Compound  Space group  Case  Theory  Remark  Result  experimental value
tetragonal BaInAlTe4  P4/nbm  -  HSE  -  calculated VBM–CBM gap 1.66 eV  -
trigonal Sr5Bi2Te2Se6  P-3m1  light: sun, lifetime: 1, gap: G0W0, bands: semilocal  a photovoltaic cell's simulation (drift-diffusion, with G0W0's gap and AMSET on r2SCAN's bands)  -  solar cell efficiency 2.58 %; open-circuit voltage under solar illumination 0.17 V; short-circuit current per unit incident power under solar illumination 301 mA/W; FF (solar illumination) 49 %  -
tetragonal Ga2PbTe  I-42d  -  r2SCAN+rVV10  -  magnetic moment 0.00 μB/atom  -
Y4CoTe  Pnma  -  r²SCAN  -  theoretical density 5.71 g/cm3; E_hull (compound itself excluded from the hull) 46 meV per atom; cohesive energy (E_coh) 4.45 eV per atom; density of states at the Fermi energy 0.49 per eV per atom  -
orthorhombic YNiSn3  Pbcm  (101) surface, treated as non-magnetic  r²SCAN  -  vacuum work function 3.90 eV  -
rhombohedral MgZrN2  R-3m  -  r²SCAN  -  K_0 190 GPa  -
Cs2P3  Fmmm  -  diffusion Monte Carlo on cohesion (with LDA's fixed nodes)  -  E_coh (DMC) 2.89 eV per atom  -
trigonal ordered CdTe0.2S0.8  P3m1  -  r2SCAN+rVV10  -  shear elastic modulus 15 GPa; Young's modulus 41 GPa  -
olivine Mn2GeS4  -  -  r²SCAN  -  K_0 60 GPa  -
hexagonal ScZr  P-6m2  -  r²SCAN  -  magnetic moment 0.14 μB/atom  -
hexagonal CsCrF4  P-62m  (10-11) surface  r2SCAN+U  -  surface energy 0.47 J m⁻²  -
orthorhombic ordered HgTe0.75Se0.25  Pmn21  (110) surface  r2SCAN+rVV10  -  surface energy 0.22 J m⁻²  -
orthorhombic AgCu2PS4  Pmn21  (230) surface  r²SCAN  perhaps lowered by a distortion  surface energy 0.29 J m⁻²  -
Hf2Co  I4/mcm  (101) surface  r²SCAN  -  vacuum work function 3.86 eV  -
triclinic Ni7(PO4)6  P-1  -  r2SCAN+U  the magnetic order is undecided  largest atom-resolved magnetic moment 1.69 Bohr magnetons; net magnetization 0.30 T; magnitude of the spin polarization at the Fermi level 100 %; FM stabilisation energy against the most favourable competing order 2 meV per magnetic atom  -
L12 CoNi3  Pm-3m  -  r²SCAN  -  magnetic moment 1.04 μB/atom  CoNi3 (Fm-3m): saturation moment per atom = 0.9 μB (extrapolated to 0 K and infinite field, magnetic induction)
RaCoF6  R-3m  -  the RPA on formation and cohesion (on r2SCAN's orbitals)  from ferromagnetic hcp Co and F2 molecules  RPA energy of formation ΔE_f -2.63 eV per atom  -
orthorhombic Nd2Ti3O8I2  Pbcn  -  GGA-PBEsol  -  heat of formation -2.88 eV per atom  -
Fe4CoGa  P4/mmm  (103) surface  r²SCAN  -  surface energy 2.13 J m⁻²  -
rhombohedral LaPd5Sb  R-3  -  r2SCAN+rVV10  -  shear elastic modulus 35 GPa; Young's modulus 97 GPa  -
monoclinic Ce2AlVO6  P21/c  -  r2SCAN+U  -  K_0 185 GPa  -
rhombohedral HgCdTeSe  R3m  -  r2SCAN+rVV10  -  K_0 48 GPa  -
MgCoAs2O7  C2  -  r2SCAN+U  -  magnetic moment 0.00 μB/atom  -
tetragonal In2AlP3  I-4m2  -  r²SCAN  -  magnetic moment 0.00 μB/atom  -